Computed values

r²SCAN predicts that monoclinic Ba₆SrMg₂ in C2/m has a formation energy of -0.01 eV per atom.
r²SCAN gives cubic ErNi₄Au in F4̄3m a formation energy of -0.39 eV per atom.
r²SCAN predicts that trigonal BiGaTeO₆ in P3̄1c has a formation energy of -1.49 eV per atom.
r2SCAN+rVV10 gives Rb2PuZrSe4 in P2/m a formation energy of -1.68 eV per atom.
r²SCAN predicts that tetragonal NiPd₂Zn₃ in P4/mmm has a formation energy of -0.47 eV per atom.
r²SCAN gives monoclinic Hf₂GaAl₆ in C2/m a formation energy of -0.29 eV per atom.
r²SCAN gives monoclinic Sr₂GaIrO₆ in P2₁/c a formation energy of -2.14 eV per atom.
r²SCAN gives rhombohedral Sr₃Pt₇Ag₂ in R3̄m a formation energy of -0.72 eV per atom.